Simulation summary

EAM (force field) run on MgFePd6 (P4/mmm) finished: incompressibility = 157 GPa
PBEsol run on ordered Hg0.75Mg0.25Te (R3m, no. 160) finished: incompressibility = 40 GPa
r2SCAN run on F2HIn (P6_3/mmc, no. 194) finished: incompressibility = 23 GPa
r2SCAN run on intermetallic SrMgPd2Hg (I-4m2, no. 119) finished: incompressibility = 68 GPa